First-principles data

HSE predicts that a complex of a F interstitial and the vacancy in Ge-I (at the measured lattice, charge 0, spin 1/2, about Cs symmetry, nucleus: F with 1 Ge at 1.81 Å, part of the defect, 2.8 Å from the atom with the most spin) (remark: sensitive to the k-mesh) has a Voronoi spin population of the atom of 0.041 electrons, a s-orbital spin population in the atom's PAW sphere of 0.001 electrons and a site-projected net spin of p character (PAW sphere) of 0.015 electrons.

PBEsol on HSE06 geometries gives a complex of a vacancy on the O sublattice and Sc on the Hf site in HfZrO4 (Pc) (polar orthorhombic phase, Hf and Zr in alternate (001) planes, charge +2, spin 1/2, on the O site with 2 Hf and 1 Zr at a mean 2.11 Å, about C1 symmetry, nucleus: Hf with 7 O at 2.06 to 2.26 Å, 3.16 Å from the atom with the most spin) a Voronoi spin population of the atom of -0.004 electrons.